DFT results

| Compound | Symmetry | Case | Method | Result |
|---|---|---|---|---|
| Al4CuBiAg2O12 | Immm, orthorhombic | - | DFT-r2SCAN | D_calc 6.77 g cm⁻³; formation energy ΔEcp relative to the most competing phases 47 meV/atom; cohesion energy 4.92 eV per atom |
| Ni5Be4Si2 | Immm | - | DFT-r2SCAN | formation energy from the elements -0.44 eV per atom |
| Y2N | R-3m | interstitial He | DFT-r2SCAN | binding energy Eb of one inserted He atom -1.46 eV; ΔV_rel(He_i) 3.7 Å³; Δμ_tot of the cell upon incorporation of a single He atom 0.96 μ_B |
| (101)-oriented tricobalt boride surface | I4/mcm, tetragonal | - | DFT-r2SCAN | work function Φ 4.44 eV |